Calculated properties

Within r²SCAN, the (100) surface of Pt2GeSn (space group Pmmn) (7.9 Å film) is found to have a mean distance to the nearest neighbour of 2.543 Å, a distance between the film's outermost nuclei of 6.269 Å and a shortest distance between two atoms of 2.454 Å.
Within DFT-LDA, Cd1 Hg1 S3 Zn1 (space group No. 4) (remark: doubtful: it includes the strain energy of another functional's geometry) is found to have a formation energy of -0.6 eV per atom.
Within HSE06@PBE, a sheet of Sn2SSe (space group Pmc21) (1 layer) is found to have an electron affinity of 3.1 eV.
Within r²SCAN, a neutral Rh vacancy in NbRuRhPt (space group Pmmm) (32-atom cell) is found to have a density of states within about 0.4 eV of the Fermi level of 0.629 states/eV per atom.
Al substituting for Zn in Mg5Zn (space group R32) (1 in 8) was studied in SCAN+rVV10 (remark: doubtful: it includes the strain energy of another functional's geometry), where its substitution energy equals 0.2 eV.
The (100) surface plane of Cu2 Fe1 Pt1 (space group No. 119) (7.4 Å film) was studied in GGA-PBEsol, where its surface energy equals 2.1 J/m².
Zn substituting for Co (Zn(Co)) in Co4 Cu1 Nb1 (space group No. 216) (1 in 16) was studied in HSE (remark: doubtful), where its net spin moment of the cell equals 21.63 μB.
B2 VRu was studied in HSE, where its density of states within about 0.4 eV of the Fermi level equals 1.152 states/eV per atom.
Within HSE, Ta substituting for Hf (Ta(Hf)) (6-fold site) in Ti2Ni-type Hf2Rh (1 in 16) is found to have a substitution energy of 0.5 eV.
The (010) surface plane of ordered Ga0.5Al0.5As0.25Sb0.75 (space group No. 8) (4.3 Å film) was studied in rMS-RPBEl, where its electron affinity equals 3.5 eV.
A (001) film of YCoAl2 (about 14 Å thick, with Si for the outermost Al) was studied in DFT-LDA, where its work function equals 4.3 eV.
Within MACE-MPA-0 (machine-learned potential), Cu2 Pd8 Pt1 (space group No. 12) is found to have a volume of 15 Å³ per atom.
Within HSE, the (100) surface plane of In4 Sn1 Te5 (space group No. 139) (6.6 Å film) is found to have a density of states within about 0.2 eV of the Fermi level of 0.322 states/eV per atom.
Within r²SCAN, the (100) surface plane of Mo1 N4 Ti4 (space group No. 87) (6.6 Å film) is found to have a work function of 2.9 eV.
Within DFT-LDA, a sheet of HfMo2O8 (space group P-3m1) (1 layer) is found to have a calculated smallest direct gap of 3.508 eV.
Within SevenNet-0 (machine-learned potential), Ag5 Al3 (space group No. 160) is found to have a volume of 17 Å³ per atom.
Within PET-OMat-S (machine-learned potential), neutral antisite Ru on the Pt sublattice (Ru(Pt)) (next to 8 Pt and 4 Ru) in Pt3 Ru4 (space group No. 139) (35-atom cell, Ru-rich) is found to have a formation energy of 0.3 eV.
Ag substituting for Ir in LaIrNi2 (space group R3m) (1 in 8) was studied in SOGGA (remark: doubtful: it includes the strain energy of another functional's geometry), where its substitution energy equals 0.8 eV.
Within r²SCAN, C3 Hf1 O2 Zr5 (space group No. 8) is found to have a transverse speed of sound in a polycrystal of 3.912 km/s and an elastic Debye temperature of 540.4 K.
Neutral antisite Ga on the P sublattice (Ga(P)) in Ca4 Ga1 P1 (space group No. 123) (24-atom cell) was studied in HSE12s, where its density of states within about 0.4 eV of the Fermi level equals 0.502 states/eV per atom.
Within HSE, the (100) surface plane of caesium uranate (Cs2UO4) (space group No. 139) (6.6 Å film) is found to have an ionization potential of 3.9 eV.
Within HSE, the (110) surface plane of ordered Ba0.8Sr0.2Zn (space group No. 123) (11.2 Å film) is found to have a work function of 2.5 eV.
The (100) surface plane of Al1 Mo6 Ti2 (space group No. 12) (12.1 Å film) was studied in GGA-PBEsol, where its density of states within about 0.2 eV of the Fermi level equals 1.039 states/eV per atom.
Within GGA-PBEsol, a neutral F vacancy (site 3 of 4) in KHTeOF4 (space group P21) (32-atom cell) (remark: doubtful: two programs disagree under PBEsol) is found to have a largest spin moment on one atom of 0.161 μB.
Neutral antisite Cu on the Zn sublattice (Cu(Zn)) (next to 4 Ir and 8 Zn) in Cu1 Ir2 Zn5 (space group No. 139) (32-atom cell) was studied in r²SCAN+SOC, where its density of states within about 0.4 eV of the Fermi level equals 0.306 states/eV per atom.
The (010) surface plane of Cr1 Mg2 N4 Sr1 (space group No. 31) (11.2 Å film) was studied in r²SCAN, where its electron affinity equals 2.7 eV.
Within DFT-LDA, Sn substituting for Al (Sn(Al)) in manganese aluminium boride MAB phase (1 in 5) is found to have a density of states within about 0.4 eV of the Fermi level of 0.630 states/eV per atom, a spin polarisation near the Fermi level of 14.21 %, a net spin moment of the cell of 5.028 μB and a largest spin moment on one atom of 0.578 μB.
The (010) surface plane of Co3 Ni1 Pd1 (space group No. 63) (11.2 Å film) was studied in LDA (VWN) (remark: doubtful: it includes the strain energy of another functional's geometry), where its surface energy equals 2.3 J/m².
Within GGA-PBEsol, Pt5 Rh6 Ta1 (space group No. 65) is found to have a density of states within about 0.4 eV of the Fermi level of 1.128 states/eV per atom.
ordered PtS0.25Se1.25Te0.5 (space group No. 156) was studied in HSE06+D3(BJ), where its density of states within about 0.4 eV of the Fermi level equals 0.222 states/eV per atom.
Cs1 I1 O6 Ti1 (space group No. 149) was studied in GGA-PBEsol, where its lowest optical phonon at the zone centre (negative if imaginary) equals 54.83 cm⁻¹.
Within r²SCAN+rVV10, the (100) surface plane of Cu1 Pd2 Zr1 (space group No. 139) (5.9 Å film) is found to have a work function of 4.3 eV.